| Compound | Space group | Method | Result |
|---|---|---|---|
| La5Zn2In5 | C2/m | r2SCAN | mean La Bader volume 26.3 Å3; mean Zn Bader volume 22.1 Å3; mean In Bader volume 32.9 Å3 |
| C7H13N13O5 | P-1 | r²SCAN+rVV10 | nitrogen 2p occupation number per atom 3.3; N 2p-band center vs. VBM (occupied states) -4.78 eV |